Calculated properties

[r²SCAN+rVV10] adsorbate-free Ru (0001) facet, Ru atom (in C9H10O3Ru; bonded to 4 C and O, and to 2 Ru of the surface) of reacted tricarbonyl(2,3-dimethylbutadiene)ruthenium (split into C8H10O2Ru (on Ru) and CO (on Ru)), adsorption density 0.99 nm⁻² (remark: other products may be lower): smallest bonded Ru–C distance = 1.86 Å, length of the longest ruthenium–carbon bond = 2.20 Å, d(Ru–O) = 2.30 Å, shortest bond length Ru-Ru (to the surface) = 2.57 Å, longest bond length Ru-Ru (to the surface) = 3.18 Å, height h above the top non-H atom of the adsorbate-free slab = 2.3 Å
[r²SCAN+rVV10] polar orthorhombic (Pca21) HfO2 with La on 6.25% of the cation sites, Si on 3.12% of the cation sites and compensating vacancies on 1.56% of the O sites, stress-free, one quasi-random Hf29La2SiO63 cell (remark: a more distorted form of the stress-free polar phase is lower): calculated density = 9.932 g/cm³, effective polar phonon frequency = 293 cm-1
[ωB97M-V//ωB97X-D3(BJ)] gaseous SiH3(CH2tBu), name: (neopentyl)silane: C 2p character of the vertically ionized orbital = 64 %, H 1s character of the vertically ionized orbital = 16 %, Si 3p character of the vertically ionized orbital = 16 %, hole-orbital RMS radius (vertical ionisation) = 2.0 Å
[r²SCAN+rVV10] Re(0001) with 1.0×10¹⁴ cm⁻² F adsorbed on the terrace, etch step *ReF4 + *F → ReF5(g) (the Re is an adatom, and takes F from the terrace), 1.05 nm^2 surface supercell: Re-F separation at the saddle point (bond formed in the reaction) = 2.53 Å, Re–F separation at the saddle point (shortest of 3 bonds broken in the reaction) = 2.00 Å, Re–F separation at the saddle point (longest of 3 bonds broken in the reaction) = 3.72 Å, lower bound on the imaginary frequency of the transition state = 137 cm-1
[CCSD(T)//ωB97X-D3(BJ)] gaseous BH2Et, name: ethylborane: vertical IE = 11.47 eV, adiabatic ionization energy (AIE) = 10.21 eV
[r2SCAN] amorphous In-Ga-Zn-O (In:Ga:Zn = 2:1:1), In atom (bonded to 5 O; 2.54 Å from the defect) at interstitial H (charge +1; as a hydroxyl; nearest metals Zn at 2.5 Å, In at 2.5 Å, In at 2.6 Å, Ga at 2.7 Å and In at 3.1 Å) (remark: such values missed their lab check, which had only other elements; a learned potential made the glass): QCC C_Q for In-115 = -204 MHz, electric field gradient asymmetry parameter = 0.73
[PBEsol on r²SCAN geometries] tungsten [Im-3m, #229], Ti at a substitutional site (remark: not checked against measurements): solution energy of Ti relative to bulk Ti = -0.87 eV
[r2SCAN] Al8Mo3 [C2/m] (remark: not checked against measurements; it has a gap in HSE06, so may be no metal): Al-s fraction of the projected DOS at the Fermi energy = 12 %, Al p contribution to the projected density of states at the Fermi level = 34 %, Al-d fraction of the projected DOS at the Fermi energy = 2 %, Mo p contribution to the projected density of states at the Fermi level = 2 %, Mo-d fraction of the projected DOS at the Fermi energy = 50 %
[PBEsol ΔSCF on r²SCAN+rVV10 geometries] (001)-oriented anatase TiO2 after surface hydroxylation (4.7 × 10¹⁴ terminal OH groups/cm²), O atom (in ClMoO2; bonded to Mo, and to Ti of the surface) of the adsorbed product of the step O-H* + MoO2Cl2 → O-MoO2Cl* + HCl, adsorption density 0.78 nm⁻² (remark: not checked against measurements; the real surface's full reconstruction is left out; the product may have lower forms): O 1s core-level shift with respect to Mo-bound O in gaseous MoO2Cl2 = -2.23 eV
[optB88-vdW//rev-vdW-DF2] CH3CCH on (110)-oriented tetragonal MoSi2 with a mixed Mo/Si terminating layer (remark: the same calculation in rev-vdW-DF2 missed its lab check on binding energies): free energy of adsorption with harmonic vibrational contributions at 200 °C and 10 Pa = -1.51 eV, free energy of adsorption with harmonic vibrational contributions at 300 °C and 10 Pa = -1.24 eV, free energy of adsorption with harmonic vibrational contributions at 400 °C and 10 Pa = -0.96 eV
[PBE0-D3(BJ)//ωB97X-D3(BJ)] gas-phase dissociative ionization e⁻ + MoO2Cl(OtBu) → MoO2Cl⁺ + OtBu + 2 e⁻ (remark: not checked against measurements): thermodynamic threshold (T = 0 K) = 13.62 eV
[optB88-vdW//r²SCAN+rVV10] amorphous Si3N4 with 4.3 NH2 and 4.3 NH per nm², carrying the product of Mo(PhEt)2 → Mo(PhEt)* + PhEt, reaction Mo(PhEt)* + H2 → MoH(PhEt·H)*, simulation cell cross-section 1.16 nm² (remark: not checked against measurements; a higher saddle may lie on the way; a lower path may exist; its edge-sharing tetrahedra may be unusually reactive; one patch of a glass that a learned potential made; other bonds change too; the precursor's own reaction is doubtful; the reference surface relaxed to a lower form; the slab has a lower form): transition-state energy referenced to the reactants at infinite separation = 1.71 eV, largest local barrier along the path, from an on-path minimum = 2.14 eV
[rev-vdW-DF2] SiIN(CH3)2 adsorbed on the Si-terminated (112) surface of tetragonal WSi2 (remark: this method missed its lab check; some starts fell apart, so it may be short-lived): ΔE_form against gas-phase CH4, NH3, SiH4, HI and H2 = -0.64 eV
[ωB97M-V//ωB97X-D3(BJ)] gas-phase dissociative ionization e⁻ + CuCl(PMe3) → CuCl⁺ + PMe3 + 2 e⁻ (remark: not checked against measurements): thermodynamic threshold (T = 0 K) = 12.23 eV
[HSE06] F_O in amorphous In-Ga-Zn-O (In:Ga:Zn = 2:2:1), O site originally coordinated by three In atoms at 2.04, 2.06 and 2.07 Å (remark: a learned potential made the glass; not checked against measurements; one site in one model): (+/−) defect level below the bottom of the conduction band = -0.68 eV
[transition-state theory with Eckart tunneling on ωB97M-V//ωB97X-D3(BJ)] RhH(CO)4 + SiH4 → Rh(SiH3)(CO)4 + H2 (silylation, gas phase) (remark: not checked against measurements): log10 rate constant (cm3 molecule-1 s-1, 100 °C, high-P limit) = -44.6, log10 rate constant (cm3 molecule-1 s-1, 200 °C, high-P limit) = -38.0, log10 rate constant (cm3 molecule-1 s-1, 300 °C, high-P limit) = -33.6, log10 rate constant (cm3 molecule-1 s-1, 400 °C, high-P limit) = -30.5